Li2GeSiO5 in Cm, No. 8; r²SCAN+rVV10; ρ_calc: 2.68 g/cm^3; energy relative to competing phases: 117 meV per atom; E_coh: 5.29 eV per atom
CsNa2P in Fm-3m, No. 225; r²SCAN; optical permittivity ε_opt: 6.64
Ag2BiInS4 in P2/m, No. 10; r²SCAN; ρ_calc: 6.57 g/cm^3; energy relative to competing phases: 40 meV per atom; E_coh: 3.19 eV per atom; D(EF): 0.06 per eV per atom
NaY4Se5 in R-3m, No. 166; r²SCAN+rVV10; ρ_calc: 5.32 g/cm^3; energy relative to competing phases: 9 meV per atom; E_coh: 5.22 eV per atom; D(EF): 0.39 per eV per atom
Mg2Ti3CN4 in R-3m; r²SCAN; magnetization M: 0.00 Bohr magnetons per atom
Lu(SeO3)F in P21/m, No. 11; the Bethe-Salpeter equation (on r²SCAN's bands); BSE-calculated electron–hole binding energy of the lowest-lying spin-singlet exciton: 1.418 eV; energy of the first bright exciton relative to the lowest singlet exciton: 0.000 meV; splitting between the lowest singlet and the first non-dark singlet: 0.000 meV; total oscillator strength of the first bright excitonic transition: 0.70 per nm³; oscillator strength of the first bright exciton along its strongest polarization direction: 2.1 per nm³; exciton singlet–triplet splitting: 935.0 meV
Cu2ZnZrTe4 in P-42m; r²SCAN; mean atomic volume: 28.3 Å³/atom
LiSbS2 in Fdd2; r²SCAN; electron effective mass: 0.37 mₑ